Crystal  Space group  Theory  Mixing energy relative to Ti3V2Si3 and Ti3W2Si3 in the P63/mcm structure [meV atom⁻¹]
Ti6V3WSi6  P312, No. 149  DFT (r2SCAN)  -9.837